Calculated properties

When a surface Ni atom (bonded to H, 6 Al and 4 Ni; 0.2 Å below the adsorbate-free surface's top heavy atom; one of 3 alike) beside reacted trisilylamine (split into H7NSi3 (on Al and Ni) and 2 × H (on Ni)) on clean NiAl(110) surface (at a coverage of 1.08/nm²) is calculated with r²SCAN ΔSCF on r²SCAN+rVV10 geometries (remark: its lab check passed, but had no case like this; other products may be lower), the Ni 2p3/2 core-level binding energy relative to E_F (calibrated against one experimental peak) is 852.83 eV, the Ni 2p3/2 core-level shift with respect to the substrate line is -0.04 eV, the initial-state Ni 2p3/2 chemical shift referenced to the substrate signal is -0.15 eV and the Ni 2p3/2 XPS shift due to final-state effects, measured from the substrate's own peak is 0.11 eV.
When a surface Ni atom (bonded to 4 Si, and to C and Ga of the adsorbate; 0.4 Å above the adsorbate-free surface's top heavy atom) beside intact adsorbed GaEt3 on bare NiSi(010), in the setting Pnma, whose b is the shortest axis (coverage 0.89 per nm²) is calculated with PBEsol ΔSCF on r²SCAN+rVV10 geometries (remark: its lab check passed, but had no case like this; the thin slab distorts; the surface is metastable, as it has a lower form; partly dissociated, with a bond stretched by over 18%; its calibration, in a metal, may not carry over; at best metastable, as a reacted form is lower), the Ni 2p3/2 core-level binding energy relative to E_F (calibrated against one experimental peak) is 853.15 eV.